{"formula": "fluorinated rutile SnO2(110), with 9.3 F per nm²", "case": "reaction Sn* + 4 F* + 4 iPrOH(g) → Sn vacancy + Sn(OiPr)4(g) + 4 HF(g) at a top Sn atom (originally bonded to 5 O and 1 F), 1.29 nm² cell", "xc": "RPBE//r2SCAN+rVV10", "remark": "r2SCAN+rVV10 missed its lab check on which materials etch; sensitive to the slab's thickness", "overall reaction energy per atom removed [eV]": 4.26}
{"formula": "AuAl2", "sg": "Fm-3m", "case": "interstitial P, most stable site, P takes a site of Au and pushes that atom out, P next to 8 Al, host Au displaced off the lattice sites, P taken from P2 gas", "xc": "r2SCAN+rVV10 on rescaled r2SCAN geometries", "remark": "not checked against measurements; the lowest interstitial has a host atom off its site, which may take a high barrier to reach; in the undisturbed crystal it would dissolve less, bind to vacancies more strongly and perhaps move faster", "solution energy (without zero-point energy) [eV]": 0.53, "solution energy (with zero-point energy from r2SCAN) [eV]": 0.54}
{"formula": "N on Si's site near the interface of nitrided SiO2 on Si(001)", "case": "2.6 Å into the Si from interface 1", "xc": "TASK", "remark": "one site in one model; shallow levels aren't counted; includes a wider rearrangement of the stack; its rebonding leaves an atom further out short of a bond", "stable charge with the Fermi level at the VBM of Si [e]": 1, "stable charge with the Fermi level at the CBM of Si [e]": -1}
{"formula": "TMS-silylated amorphous SiO2 with 2.1 O-SiMe3 and 2.1 OH per nm²", "case": "N atom (in C5H9N2, which has no bond to the surface; bonded to 3 C; one of 2 alike) of reacted 1,3-dimethylimidazol-2-ylidene (turned into C5H9N2 (with H from the slab, with no bond to the surface)), coverage 0.69 per nm²", "xc": "HSE06 ΔSCF on r2SCAN+rVV10 geometries", "remark": "not checked against measurements; one small patch, and a learned potential made the glass; the surface is metastable, as it has a lower form; other products may be lower", "core-level N 1s binding-energy shift (relative to N bonded to 3 C in gaseous IMe) [eV]": 1.37}
{"formula": "HfZrO4", "sg": "Pc", "case": "N on O's site next to N on O's site, polar orthorhombic phase, Hf and Zr in alternate (001) planes, charge -1, spin 1/2, on the O site with 2 Hf and 1 Zr at a mean 2.11 Å and the O site with 2 Hf and 2 Zr at a mean 2.19 Å, about C1 symmetry, nucleus: Hf with 6 O at 2.04 to 2.25 Å and 1 N at 2.17 Å, 2.17 Å from the atom with the most spin", "xc": "PBEsol on HSE06 geometries", "remark": "this charge is never the stable one; the isotropic part lacks core polarization", "isotropic ¹⁷⁷Hf hyperfine coupling a [MHz]": -15.6, "axial ¹⁷⁷Hf hyperfine coupling b (A∥ = a + 2b) [MHz]": -0.48}
{"formula": "diamond cubic Si", "sg": "Fd-3m", "case": "Se–F defect pair (Se_Si–F_i), charge 0, spin 1/2, about Cs symmetry, nucleus: Si with 4 Si at 2.36 Å, 4.46 Å from the atom with the most spin, mean of 6 alike", "xc": "DD-PBE0 on HSE06 geometries", "remark": "probably depends on the cell's size; sensitive to the k-mesh", "net spin on the atom (in its Voronoi cell) [electrons]": 0.003}
{"formula": "amorphous In-Zn oxide (In:Zn = 1:3)", "case": "O atom (bonded to 2 In and 2 Zn; 3.89 Å from the defect) at an O vacancy holding two H (charge +2; as one H on metal and a hydroxyl; the missing O was bonded to 4 Zn; nearest metals Zn at 1.9 Å, Zn at 1.9 Å, Zn at 2.1 Å, Zn at 3.2 Å and Zn at 3.4 Å)", "xc": "r2SCAN", "remark": "such values missed their lab check; a learned potential made the glass", "quadrupole coupling C_Q of ¹⁷O [MHz]": 4.22, "field-gradient asymmetry η": 0.23}
{"formula": "4H-SiC", "sg": "P63mc", "case": "vacancy of C next to interstitial H, on the quasi-cubic site of C, net spin 0 μB at charge +1 and 1 μB at charge 0", "xc": "HSE06", "mass-weighted displacement ΔQ between the charge states (+1/0) [amu^½ Å]": 1.11, "largest displacement of an atom between the charge states (+1/0) [Å]": 0.12}
{"formula": "amorphous indium tin zinc oxide (In:Sn:Zn = 4:1:1 in atomic ratio) with interstitial hydrogen", "case": "mean over 6 sites with 3 In around the hydroxyl's O, Fermi level at the conduction band minimum, against ½H2", "xc": "HSE06", "remark": "a learned potential made the glass; not checked against measurements", "formation energy (charge +1) [eV]": -1.16}
{"formula": "adsorbed HCHO on chd-precovered (1.9 nm⁻²) Ru(0001)", "case": "1.59 nm² cell, chd: 1,3-cyclohexadiene", "xc": "optB88-vdW//rev-vdW-DF2", "remark": "the same calculation in rev-vdW-DF2 missed its lab check on clean surfaces", "adsorption energy (negative if bound) [eV]": -1.46}
{"formula": "buckled-dimer Si0.5Ge0.5(100)p(2×2) surface without adsorbates", "case": "As atom (bonded to 3 H, and to Si of the surface) of intact adsorbed AsH3, coverage 0.82 per nm²", "xc": "HSE06 ΔSCF on r2SCAN+rVV10 geometries", "remark": "not checked against measurements; one random arrangement of the alloy; at best metastable, as a reacted form is lower", "core-level As 3d5/2 binding-energy shift (relative to As bonded to 3 H in gaseous AsH3) [eV]": -0.44}
{"formula": "reaction TiI4* + SiI3* → TiI3* + SiI4* on Si/Ti-terminated C54-TiSi2(131) (axes a < b < c)", "xc": "harmonic transition-state theory on RPBE//rev-vdW-DF2", "remark": "only an estimate, as no saddle converged; a reactant or product has no intact minimum", "log10 of the forward rate constant in s⁻¹ (200 °C, per site at unit coverages)": -0.3, "log10 of the forward rate constant in s⁻¹ (300 °C, per site at unit coverages)": 2.0, "log10 of the forward rate constant in s⁻¹ (400 °C, per site at unit coverages)": 3.5}
{"formula": "(011) twin boundary of MnP-structure NiSi doped with N on an interstitial site", "case": "one solute atom per 0.66 nm²", "xc": "r2SCAN", "remark": "not checked against measurements", "Rice-Wang change in the work of separation per solute atom (negative if embrittling) (solute at its most stable site on either fracture surface) [eV]": -1.45, "change in the work of separation per area (solute at its most stable site on either fracture surface) [J/m²]": -0.35}
{"formula": "Ir(110)/Hf0.5Zr0.5O2(100)/Ir(110) heterostructure in short circuit with Hf0.5Zr0.5O2 in the P42/nmc phase", "case": "8 cation planes thick, ordered alloy, clamped to the polar phase's lattice, pseudocubic indices, fourfold axis in the plane along the polar phase's long axis, fcc Ir strained to fit the film, abrupt single-domain model", "xc": "RPBE on r2SCAN+rVV10 geometries", "remark": "the same calculation in HSE06 missed its lab check", "electron barrier (mean of both interfaces) [eV]": 1.75, "hole barrier (mean of both interfaces) [eV]": 2.61}
{"formula": "AlH(CH3)2Cl on the θ-CuAl2(101) surface terminated by Al and Cu", "xc": "r2SCAN+rVV10//rev-vdW-DF2", "remark": "the same calculation in rev-vdW-DF2 missed its lab check; a bond is so stretched that an adsorbate may be little more than its pieces", "formation energy (against Al(s), CH4(g), HCl(g) and H2(g)) [eV]": -1.47}
{"formula": "polar orthorhombic (Pca21) HfO2 with Cr on 12.5% of the cation sites and compensating vacancies on 3.12% of the O sites", "case": "stress-free, one quasi-random Hf28Cr4O62 cell, uniform polarization reversal with the polar and spacer layers swapping roles", "xc": "r2SCAN", "remark": "not checked against measurements", "energy of the reversed state relative to the start, with the dopants left in place [meV per formula unit]": 37.8, "spontaneous polarization (half the charge switched along c) [μC/cm²]": 42.5}